Simulation summary

* H₂Si₂O₃ (R3̄, rhombohedral): r2SCAN+rVV10 energy separation between the two highest valence bands 0.36 eV